{"compound": "a shorted capacitor of wurtzite Al0.75Sc0.25N (0001) between B-ended TiB2(0001) electrodes", "system": "8 cation planes thick, ordered alloy with zigzag chains of the rarer cation, AlB2-type TiB2 strained to fit the film, abrupt single-domain model, at the interface that the polarization points away from", "method": "r2SCAN+rVV10", "remark": "not checked against measurements; the electrode is strained by up to 6.8%", "number of contacts from film N to electrode B, normalized by interface area [per nm²]": 11.1, "minimum N(film)–B(electrode) interatomic distance d_min [Å]": 1.57, "average N–B contact length (N in the film, B in the electrode) [Å]": 1.58, "number of contacts from film Sc to electrode B, normalized by interface area [per nm²]": 16.7, "minimum Sc(film)–B(electrode) interatomic distance d_min [Å]": 2.65, "average Sc–B contact length (Sc in the film, B in the electrode) [Å]": 2.80}